Computed values

formula, symmetry, functional, enthalpy of mixing ΔH_mix from the P63/mmc end members NaSe and NaS [meV/atom]
ordered NaSe0.75S0.25, P3m1, HSE06 hybrid DFT, 7.416